## intermetallic Y$_{2}$Rh$_{3}$PtGa$_{4}$ (P$\bar{4}$m2)
r2SCAN results
states at the Fermi level per eV per atom of its element (Y 4d): 0.61
states at the Fermi level per eV per atom of its element (Rh 4d): 0.42
states at the Fermi level per eV per atom of its element (Pt 5d): 0.13
states at the Fermi level per eV per atom of its element (Ga 4s): 0.045
states at the Fermi level per eV per atom of its element (Ga 4p): 0.35

## intermetallic Y$_{3}$Pd$_{3}$Al$_{8}$ (C2/m)
r2SCAN results
states at the Fermi level per eV per atom of its element (Y 4d): 0.56
states at the Fermi level per eV per atom of its element (Pd 4d): 0.15
states at the Fermi level per eV per atom of its element (Al 3p): 0.23

## intermetallic TaNbMoMn (F$\bar{4}$3m)
r2SCAN results
states at the Fermi level per eV per atom of its element (Ta 5d): 0.19
states at the Fermi level per eV per atom of its element (Nb 4d): 0.20
states at the Fermi level per eV per atom of its element (Mo 4d): 0.26
states at the Fermi level per eV per atom of its element (Mn 3d): 0.45

## intermetallic Y$_{8}$CoAu$_{2}$ (C2/m)
r2SCAN results
states at the Fermi level per eV per atom of its element (Y 4d): 0.69
states at the Fermi level per eV per atom of its element (Co 3d): 0.27
states at the Fermi level per eV per atom of its element (Au 5d): 0.061

## intermetallic Ag$_{2}$Au$_{8}$In$_{3}$ (C2/m)
r2SCAN results
states at the Fermi level per eV per atom of its element (Ag 4d): 0.067
states at the Fermi level per eV per atom of its element (Au 5d): 0.088
states at the Fermi level per eV per atom of its element (In 5s): 0.17
states at the Fermi level per eV per atom of its element (In 5p): 0.42

## intermetallic Mg$_{14}$MnBi (P$\bar{6}$m2)
r2SCAN results
states at the Fermi level per eV per atom of its element (Mn 3d): 0.81
states at the Fermi level per eV per atom of its element (Bi 6s): 0.010
states at the Fermi level per eV per atom of its element (Bi 6p): 0.39

## Ba$_{4}$N$_{2}$F (R$\bar{3}$m)
r2SCAN+rVV10 results
states at the Fermi level per eV per atom of its element (Ba 5d): 0.44
states at the Fermi level per eV per atom of its element (N 2p): 0.080
states at the Fermi level per eV per atom of its element (F 2p): 0.003

## intermetallic Ba$_{8}$IrIn$_{2}$ (C2/m)
r2SCAN results
states at the Fermi level per eV per atom of its element (Ba 5d): 0.65
states at the Fermi level per eV per atom of its element (Ir 5d): 0.20
states at the Fermi level per eV per atom of its element (In 5s): 0.011
states at the Fermi level per eV per atom of its element (In 5p): 0.69